Simulation summary

The (3 1 1) face of damiaoite (PtIn2) (9.6 Å thick film) was studied in DFT-r2SCAN, where its N(E) within ~0.2 eV of EF equals 0.519 states/eV per atom.

SnPb2Se4 (Cm) was studied in MACE-MPA-0 (machine-learned potential) (remark: doubtful: it includes the strain energy of another functional's geometry), where its E_f equals -0.4 eV/atom.

Sb(Se) (site 1 of 4) in hexagonal ordered In0.75Ga0.25Se (P-6m2, No. 187) (1 out of 24) was studied in DSH, where its calculated largest gap near EF equals 0.524 eV and its largest single-site spin moment (m_max) equals 0.346 Bohr magnetons.

cubic ordered Hf0.5Ti0.5Al2 (F-43m, No. 216) was studied in AM05, where its N(E) within ~0.4 eV of EF equals 0.441 states/eV per atom.

Within DFT-PBEsol, GaAl4As2Sb3 (I-4m2) is found to have an incompressibility of 59 GPa.

Au substituting for Mo in MgMoN2 (P63/mmc) (1 in 8) was studied in WC (remark: doubtful), where its net spin magnetisation per cell equals 0.206 Bohr magnetons and its largest single-site spin moment (m_max) equals 0.043 Bohr magnetons.

the (10-10) hexagonal intermetallic Y3IrPd2Al3 surface (P-62m, No. 189) (18.1 Å thick film) was studied in DFT-HSE06, where its N(E) within ~0.2 eV of EF equals 0.487 states/eV per atom.

Within DFT-HSE06, the (1 1 0) tetragonal intermetallic W4Pt5Cu surface (P4/mmm, No. 123) (7.7 Å thick film) is found to have a calculated energy gap of 0.0 eV.

Within MS-B86bl, Ge(Al) in trigonal cobalt aluminum silicide Co2AlSi2 (P-3m1, No. 164) (1 out of 9) is found to have a N(E) within ~0.4 eV of EF of 0.308 states/eV per atom.

Within DFT-r2SCAN, Ge substituting for As (site 1 of 3) in Al5As3Sb2 (R3m) (1 in 21) is found to have an a of 4.144 Å, a cell length c of 51.24 Å, a mean dopant-site bond length (CN = 4) of 2.451 Å and a relative change in volume per atom of -0.051 %.

The (100) surface of Mg2SSe (Pmmn) (7.5 Å film) was studied in DFT-PBEsol, where its electron affinity equals 3.7 eV.

the (1 0 1) tetragonal intermetallic Ti3MoCu2 surface (P4/mmm, No. 123) (11.8 Å thick film) was studied in vdW-DF3-opt1 (remark: doubtful: it includes the strain energy of another functional's geometry), where its surface energy γ equals 2.5 J/m².